Calculated properties

compound	space group	system	method	energy relative to the unstrained cell [meV/atom]	mean in-plane stress, positive in tension [GPa]
ordered In₀.₆Al₀.₄As	R3m	biaxially strained by +2% in the (0001) plane	PET-OMAD-S+D3(BJ) (machine-learned potential)	7.941	2.414